r2SCAN+rVV10 run on amorphous SiO₂ with 4.1 OH per 100 Å² of surface, reaction [C2H3O2]* + Hf(OtBu)4 → OtBu* + [C2H3O2]Hf(OtBu)3 (Hf(OtBu)4 = tetrakis(tert-butoxo)hafnium) at a full inhibitor layer of acetic acid (bound by AcOH + OH* → C2H3O2* + H2O; 3.4 per nm²), less one molecule per cell,, 1.45 nm² cell (remark: one patch of a glass that a learned potential made; the slab has a lower form) finished: d_short(Hf-O) of the reacting pairs at the TS = 2.20 Å, longer forming-or-breaking Hf-O distance at the TS = 2.47 Å, d_short(O-Si) of the reacting pairs at the TS = 1.71 Å, longer forming-or-breaking O-Si distance at the TS = 2.66 Å
r2SCAN+rVV10 run on amorphous Si₃N₄ with surface densities of 4.3 NH₂ and 4.3 NH per nm², reaction [CHO2]* + Hf(NMe2)4 → NMe2* + [CHO2]Hf(NMe2)3 (Hf(NMe2)4 = tetrakis(dimethylamido)hafnium) at a full inhibitor layer of HCOOH (bound by HCOOH + NH2* → CHO2* + NH3; 4.3 per nm²), 1.16 nm² cell (remark: an unconfirmed saddle; one patch of a glass that a learned potential made; other bonds change too; the slab has a lower form) finished: Hf–O distance of the forming or breaking bond in the activated complex = 2.23 Å, N–Si distance of the forming or breaking bond in the activated complex = 1.70 Å, Hf–N distance of the forming or breaking bond in the activated complex = 3.73 Å, O–Si distance of the forming or breaking bond in the activated complex = 2.26 Å
r2SCAN+rVV10 run on bare Cu(111) surface, reaction [C5H7O2]* + HfCp(NMe2)3 → NMe2* + [C5H7O2]Hf(C5H5)(NMe2)2* (HfCp(NMe2)3 = (cyclopentadienyl)tris(dimethylamido)hafnium) at a full inhibitor layer of acetylacetone (enol) (bound by Hacac → C5H7O2* + ½ H2; 2.7 per nm²), less one molecule per cell,, 1.48 nm² cell (remark: an unconfirmed saddle) finished: Hf–O distance of the forming or breaking bond in the activated complex = 2.03 Å, Hf–N distance of the forming or breaking bond in the activated complex = 3.42 Å, N–Cu distance of the forming or breaking bond in the activated complex = 1.96 Å
r2SCAN+rVV10 run on bare Ru(0001) surface, reaction [C2H3O2]* + HfCpCl3 → Cl* + [C2H3O2]Hf(C5H5)Cl2* (HfCpCl3 = trichloro(cyclopentadienyl)hafnium) at a full inhibitor layer of acetic acid (bound by AcOH → C2H3O2* + ½ H2; 7.6 per nm²), 1.57 nm² cell finished: Hf–O distance of the forming or breaking bond in the activated complex = 2.00 Å, Hf–Cl distance of the forming or breaking bond in the activated complex = 3.12 Å, Cl–Ru distance of the forming or breaking bond in the activated complex = 3.80 Å